hydroxylated (1̄11) face of monoclinic-phase HfO₂ with singly coordinated OH at 2.3 nm⁻² and bridging OH at 2.3 nm⁻², band of the antisymmetric C-H stretch of CH3 bonded to C (3 modes per cell) at the reacting site after the step O-H* + GaEt3 → O-GaEt2* + C2H6, supercell cross-section 1.3 nm² / r²SCAN+rVV10 (remark: the product may have lower forms) / mean length of the stretching bonds: 1.095 Å / Cartesian force constant between the bond's two atoms (along the bond): 29.3 eV/Å²
hydroxylated α-cristobalite SiO₂(101) (single silanols, 4.9 OH/nm²), band of the Si-O stretch of OH bonded to Si (mixed with the bend of OH bonded to Si; motion of the slab's own bonds; 5 modes per cell) at the reacting site before the step O-SiMe3* + AlMe3 → O-AlMe2* + SiMe4 (earlier: SiMe3(NMe2) binds at O-H and loses NMe2 as HNMe2), supercell cross-section 1.6 nm² / rev-vdW-DF2 / mean length of the stretching bonds: 1.644 Å
OH-terminated Si(111) (one OH per surface Si atom), band of the O-H stretch of OH bonded to Si (5 modes per cell) at the reacting site before the step O-H* + MoO2Cl2 → O-MoO2Cl* + HCl, supercell cross-section 1.2 nm² / rev-vdW-DF2 (remark: an idealized termination) / mean length of the stretching bonds: 0.976 Å
(0001)-oriented β-Si₃N₄ with 6.0 NH₂ and 6.0 NH surface species per nm², band of the Si-N stretch of NH2 bonded to Hf and Si (4 modes per cell) at the reacting site after the step N-H* + Hf(OMe)4 → N-Hf(OMe)3* + MeOH, supercell cross-section 1.5 nm² / r²SCAN+rVV10 (remark: the product may have lower forms) / mean length of the stretching bonds: 1.748 Å / Cartesian force constant between the bond's two atoms (along the bond): 17.7 eV/Å² / share of the named motion in the band: 60 %
fluorinated α-Al2O3(0001), with 15.3 bridging F per nm², band of the symmetric Al-F stretch of F bonded to two Al (mixed with the skeletal bend at Al bonded to three F and three O; one mode per cell), supercell cross-section 1.4 nm² / r²SCAN+rVV10 / mean length of the stretching bonds: 1.780 Å / Cartesian force constant between the bond's two atoms (along the bond): 11.1 eV/Å²